Compound; Space group; Functional; VRH shear modulus G [GPa]; Polycrystalline Young's modulus (Hill) [GPa]; Stiffness matrix element C11 [GPa]; Stiffness matrix element C12 [GPa]; Stiffness matrix element C13 [GPa]
tetragonal Al2YLaO6; P4/mmm, no. 123; DFT-PBEsol; 141.0; 345.7; 373.1; 133.4; 125.8